Calculated properties

## sapphire (alumina), copper-carbon pair (Cuᵢ–C_{O})
HSE results
remark: C_O–Cu_i(+7) may not be converged; C_O–Cu_i(+5) can rearrange into a lower defect; C_O–Cu_i(+5) may not be converged; the host may rearrange around C_O–Cu_i(+5); the host may rearrange around C_O–Cu_i(+7); a level of C_O–Cu_i may be missing
transition level above valence band (+7/+5): 0.67 eV
transition level below conduction band (+7/+5): 7.44 eV

## InBiS₃ [Pnma], antisite sulfur on the indium sublattice (S_{In})
HSE results
remark: further charges may be stable
transition level above valence band (+1/-1): 1.36 eV
transition level below conduction band (+1/-1): 0.81 eV